formula & system & method & remark & result \\
\hline
the reaction Si2H6* → 2 SiH3* on Si-terminated C54-TiSi2(111) precovered with 4.4 CH3CH(CH3)O per nm² & 1.36 nm² cell & r²SCAN+rVV10//rev-vdW-DF2 & the same calculation in rev-vdW-DF2 missed its lab check on clean surfaces' barriers; the surface itself rearranges; the layer rearranges into a lower form than its reference; an adsorbed state may be short-lived; the layer has a lower arrangement that the search missed; counts from the reactant's rearranged layer; the top may be too high, as its layer is in a higher form than the reactant's; the search may have missed a lower arrangement of the layer; only an estimate, as no saddle converged & transition-state energy relative to the adsorbed reactant 1.20 eV \\
the reaction CH2CHCHCH* → CHCHCHCH* + H* on Al-terminated θ-CuAl2(001) & - & RPBE//rev-vdW-DF2 & - & transition-state energy relative to the adsorbed reactant 1.28 eV \\
the reaction Rh(PF3)3* → Rh(PF3)2* + PF3* on Si-terminated MnP-type RhSi(011) (axes b < a < c) & - & optB88-vdW//rev-vdW-DF2 & the same calculation in rev-vdW-DF2 missed its lab check & transition-state energy relative to the adsorbed reactant 0.70 eV \\
CH₃NC(CH₃)O* → CH₃NC(CH₂)O* + H* on Ru(101̄1) & - & rev-vdW-DF2 & this method missed its lab check & transition-state energy relative to the adsorbed reactant 0.53 eV \\
the reaction Ir(Me-amd)(CO)* → Ir(Me-amd)* + CO* on Ir(111) & Me-amd: N,N'-dimethylacetamidinate & optB88-vdW//rev-vdW-DF2 & the same calculation in rev-vdW-DF2 missed its lab check & transition-state energy relative to the adsorbed reactant 0.54 eV \\
SiH₂Cl* → SiH₂* + Cl* on W(110) & - & optB88-vdW//rev-vdW-DF2 & the same calculation in rev-vdW-DF2 missed its lab check & transition-state energy relative to the adsorbed reactant 0.27 eV \\
surface decomposition of SiHCH₃* to SiCH₃* + H* on the Si termination of CoSi₂(111) & - & optB88-vdW//rev-vdW-DF2 & the same calculation in rev-vdW-DF2 missed its lab check; the barrier may be too low, as DFT didn't follow the whole path & transition-state energy relative to the adsorbed reactant 0.84 eV \\
the reaction IrF6* → IrF5* + F* on Si-terminated IrSi(011) (axes b < a < c) & - & rev-vdW-DF2 & this method missed its lab check; it probably has a faster way to split; the saddle is mainly another motion than the bond's breaking & transition-state energy relative to the adsorbed reactant 0.15 eV; transition-state energy referenced to the vapor-phase reactant -4.21 eV \\
reaction Al(CH3)(Cp)* → Al(Cp)* + CH3* on Al/Ni-terminated NiAl(110) & - & rev-vdW-DF2 & this method missed its lab check & transition-state energy relative to the adsorbed reactant 0.30 eV \\
elementary step Mo(NH₃)Br₄* → Mo(NH₂)Br₄* + H* on β-Mo₂N(001) (Mo/N termination) & - & rev-vdW-DF2 & this method missed its lab check & transition-state energy relative to the adsorbed reactant 1.22 eV \\
CH₃* → CH₂* + H* on CH₃-precovered Mo(110) (7.1 CH₃/nm²) & 1.12 nm² cell & rev-vdW-DF2 & this method missed its lab check on clean surfaces' barriers & transition-state energy relative to the adsorbed reactant 0.59 eV; ΔΔE_TS (covered − clean, each vs. gas phase) 0.71 eV \\
reaction Al(dmap)(CH3)* → Al(CH3)* + dmap* on Ni(111) & dmap: 1-dimethylamino-2-propoxide & RPBE//rev-vdW-DF2 & - & transition-state energy relative to the adsorbed reactant 1.35 eV \\